In2Ga2SSe3 [Cm] / r²SCAN / calculated band gap: 1.09 eV
YScIn₂Al₈N₁₂ [Cm] / GGA-PBE / calculated band gap: 2.46 eV